When rhombohedral Se6 Sn2 Ti1 (R-3) is calculated with vdW-DF-cx, the calculated band gap is 0.00 eV. We ran HISS on Ag6TeSe6 (R-3m) and found that its calculated band gap is 0.00 eV. When Ca2Co4B4ON (Cmmm) (+1.2% uniaxial strain along [100]) is calculated with DFT-PBEsol, the calculated band gap is 0.00 eV. We ran DFT-HSE06 on MgLa2O4 (Imma) and found that its calculated band gap is 4.50 eV. We ran r2SCAN+D3(BJ) on cubic Al3 Ge1 (Pm-3m) and found that its calculated band gap is 0.00 eV. We ran DFT-HSE06 on Ga2AlB3N2P4 (Cm) and found that its calculated band gap is 1.03 eV. We ran DFT-PBEsol on rhombohedral Al1 Ga1 Sb2 (R3m) (-1.2% isotropic strain within the (0001) plane) and found that its calculated band gap is 0.41 eV. When hexagonal C1 Nb1 Ru1 V1 (P-6m2) is calculated with HSEsol, the calculated band gap is 0.00 eV. When MgCdZn3O5 (Imm2) is calculated with DFT-r2SCAN, the calculated band gap is 1.07 eV. When hcp Mg (-3.6% [11-20] uniaxial strain) is calculated with AM05, the calculated band gap is 0.00 eV. In the lab, unstrained Mg (hex, P63/mmc) shows a band gap of 0 eV (a metal, no gap). We ran BLYP+D3(BJ) on BeCd3S4 (P-43m) (+1% biaxial strain in the (001) plane) and found that its calculated band gap is 1.65 eV. We ran DFT-HSE06 on Zr2Si (I4/mcm) (+0.8% biaxial strain in the (001) plane) and found that its calculated band gap is 0.00 eV. When unstrained Zr2Si (tetragonal, I4/mcm) is measured, the band gap is 0 eV (metallic, no gap). We ran DFT-HSE06 on MgCd3S2Se2 (R3m) and found that its calculated band gap is 1.83 eV. When orthorhombic Al3 Ga1 N3 P1 (Amm2) (at 5 gigapascals) is calculated with DFT (LDA), the calculated band gap is 0.00 eV. When SrPdAuSiGe (C2) is calculated with DFT-r2SCAN, the calculated band gap is 0.00 eV. When orthorhombic Ba2 O7 Sb2 (Imma) is calculated with DFT-r2SCAN, the calculated band gap is 1.86 eV.